DFT results

According to rVV10, VSn₄S₆Se₄ in P3m1, no. 156 has a unit-cell parameter a of 3.753 Å, a unit-cell edge length c of 29.33 Å, a D_calc of 4.800 g/cm³ and a mean distance to the closest neighbouring atom of 2.632 Å.
According to rev-vdW-DF2, ZrSeS₄ in P2/m, no. 10 has a mean atomic volume of 22.0 Å³/atom.
According to EAM (force field), Ta₂W₉Mo in P-3m1, no. 164 (-1.6% biaxial strain in the (11-20) plane) has an elastic strain energy of 13.77 meV atom⁻¹ and an average in-plane stress (σxx + σyy)/2 (tensile > 0) of -8.790 GPa.
At the PET-OMat-S (machine-learned potential) level, MnFePtNi5 in P4/mmm shows an elastic constant C44 of 130.5 GPa, a Poisson's ratio (Voigt–Reuss–Hill average) of 0.164, an isotropic aggregate VP of 4.660 km s⁻¹, a transverse elastic wave velocity in the polycrystal of 2.954 km s⁻¹ and an elastic-constant Debye temperature TD of 424.6 K.
According to DFT-LDA, Fe₃PtNi₄ in C2/m, no. 12 (remark: doubtful: it includes the strain energy of another functional's geometry) has a ΔEf of -0.05 eV/atom.
At the r2SCAN meta-GGA level, HfZrIr₂Co₂Tl₂ in P-4m2, no. 115 shows a density of states within about 0.2 eV of the Fermi energy of 0.363 states/eV per atom, a spin polarisation in the vicinity of the Fermi level of 53.58 %, a Voigt–Reuss–Hill shear modulus of 59.63 GPa, an aggregate Young's modulus Y (VRH) of 160.1 GPa, an elastic constant C11 of 266.9 GPa and an elastic constant C12 of 94.28 GPa.
According to r2SCAN+D3(BJ)+SOC, Ti₁₅Cd₆Bi₂As in Fmmm, no. 69 has a density of states within about 0.4 eV of the Fermi energy of 0.924 states/eV per atom.
At the LAK level, SrBi₂SnO₆ in R3, no. 146 shows a theoretical lowest direct band-gap energy E_dir of 3.651 eV.
According to DFT (PBEsol), Nb₃W₄Mo in P4/mmm, no. 123 (-3% uniaxial strain along [110]) has a reflectance at 589 nm of 59.40 %, an index of refraction n for 193 nm light of 1.013 and an extinction coefficient k at 193 nm of 3.234.
At the v2-sregTM level, Mn5Ir4 in I4/mmm (at 12 GPa) (remark: not the ground state) shows a magnetic moment per atom of 0.52 Bohr magnetons per atom.
According to DFT (PBEsol), La3B2C2As2 in C2/m has a ΔEf of -0.47 eV/atom.
According to PET-OMat-S (machine-learned potential), Ba3CaTe4 in P4/mmm has a minimum optical phonon frequency ω_min at the Γ point (imaginary modes negative) of 29.44 1/cm.
According to mBEEF, LaAgN in P4/nmm, no. 129 has a mean atomic volume of 24.5 Å³/atom.
At the MACE-MPA-0 (machine-learned potential) level, Ti₂CoPt₂Si₄ in P-3m1, no. 164 (remark: without LO-TO splitting) shows a highest phonon wavenumber at q = 0 (without LO–TO splitting) of 300 1/cm.
According to DFT (PBEsol), VIr4Pd3 in I4/mmm (on the lattice of VIr4Ni3) has a density of states within about 0.2 eV of the Fermi energy of 0.758 states/eV per atom, a Voigt–Reuss–Hill shear modulus of 215.7 GPa, an aggregate Young's modulus Y (VRH) of 565.2 GPa, an elastic constant C11 of 705.2 GPa, an elastic constant C12 of 344.2 GPa and an elastic constant C13 of 418.0 GPa.
According to DFT (PBEsol), PtAg₃ in Pm-3m, no. 221 (remark: doubtful: the k-mesh, or the interpolation on it, may be too coarse) has a density of states within about 0.2 eV of the Fermi energy of 0.296 states/eV per atom and a Fermi velocity averaged over the Fermi surface of 8.203 10⁵ m/s.
At the PET-MAD-S 1.6 (machine-learned potential) level, sodium thioarsenate in I-43m, no. 217 shows a mean atomic volume of 21.9 Å³/atom.
At the HSE06 hybrid DFT level, Bi₂OS₂ in P2₁/c, no. 14 shows a D_calc of 7.521 g/cm³, a mean distance to the closest neighbouring atom of 2.430 Å, a unit-cell parameter a of 8.390 Å, a length of lattice vector b of 7.479 Å, a unit-cell edge length c of 7.124 Å and a lattice angle β of the conventional cell of 100.2 degrees.
At the PET-OMat-S (machine-learned potential) level, CaLaIrZn in Amm2 (-1.5% uniaxial strain along [001]) shows a mean atomic volume of 24.7 Å³/atom.
At the SCAN level, TiTaIrRu5 in Pmm2 shows a density of states within about 0.2 eV of the Fermi energy of 1.095 states/eV per atom.
According to DFT (PBEsol), Cd3BN3 in P4/mmm has a D_calc of 6.959 g/cm³, a mean distance to the closest neighbouring atom of 1.894 Å, a unit-cell parameter a of 3.309 Å, a unit-cell edge length c of 8.503 Å and a mean first-shell distance at the Cd site of 2.376 Å.
At the PBEsol+SOC level, Zr₂CoSb in P2₁/m, no. 11 shows a density of states within about 0.2 eV of the Fermi energy of 0.795 states/eV per atom.
At the HSE06+BSE level, CuCNSe in P63mc shows a median optical transition energy of 5.113 eV.
At the DFT-LDA level, Ni₅Au₃ in Cmmm, no. 65 shows a density of states within about 0.2 eV of the Fermi energy of 1.680 states/eV per atom, a spin polarisation in the vicinity of the Fermi level of -66.18 % and a maximum local spin moment of 0.411 μ_B.